First-principles data

| Formula | Space group | Case | Method | Calculated smallest direct gap [eV] | experiment |
|---|---|---|---|---|---|
| TaNb3N4 | Pmm2, no. 25 | +3% uniaxial strain along [010], other dimensions held | HSE06@PBE | 1.071 | - |
| InGa3Se4 | P3m1, no. 156 | - | HSE06@PBE | 1.235 | - |
| antimony trifluoride | Pm-3m, no. 221 | - | GGA-PBE | 1.624 | - |
| Pb5STe4 | I4/mmm, no. 139 | +1.5% biaxial strain in the (001) plane | HSE | 0.987 | - |
| Sc3Al2InN6 | C2/m | -1.5% biaxial strain in the (001) plane | GGA-PBEsol | 0.720 | - |
| RbPbI2Br | Pmmm, no. 47 | - | GW (G₀W₀@PBEsol) | 3.040 | - |
| SiGeO4 | Cmmm, no. 65 | +1.5% uniaxial strain along [001] | HSE06@PBE | 4.457 | - |
| cesium hexafluorotitanate | P-3m1, no. 164 | - | GGA-PBEsol | 5.056 | - |
| anatase hafnia | - | +1.2% shear strain between [110] and [001] | GGA-PBE | 4.887 | unstrained HfO2 (phase not stated): smallest direct gap = 5.9 eV |
| SnSSe | P2/m, no. 10 | - | DFT-LDA | 0.757 | - |
| CaLa3As3S | P-6m2, no. 187 | - | RPBE | 0.831 | - |
| ScSbSeTe2 | P21/m | -1.5% biaxial strain in the (001) plane | HSE | 1.545 | - |